Compound; Symmetry; Case; Method; Remark; Result; observed
KRbSb2Zn2; P-3m1, #164; -; LDA; -; lowest zone-centre optic mode frequency (negative when imaginary) 39.56 1/cm; -
Mg2N3P; Cmc21, #36; +2% isotropic strain within the (100) plane; DD-RSH-CAM; -; calculated minimum direct energy gap 6.735 eV; -
HfMo2N2Ti; Pm, #6; -; HSE06; -; density of states N(E) averaged over approximately EF ± 0.2 eV 0.336 states/eV per atom; -
AlNaO4Si; I-4, #82; -; PET-MAD-S 1.6 (machine-learned potential); -; B0 58 GPa; AlNaO4Si (calcium ferrite type, Pnma): bulk modulus = 185 GPa (third-order Birch-Murnaghan fit, K0 and K0' both refined, X-ray diffraction)
BeBi4CdGe2; I-4, #82; -; r2SCAN; without LO-TO splitting; ω_max(Γ) 400 1/cm; -
BaCsF6FrSr; F-43m, #216; -; PBEsol; -; enthalpy of formation -3.36 eV atom⁻¹; -
AlIn3NP3; Cm, #8; -; HSE06; -; calculated minimum direct energy gap 0.188 eV; -
Co2MoTa2V; C2/m, #12; -; PET-OMat-S (machine-learned potential); -; B0 206 GPa; -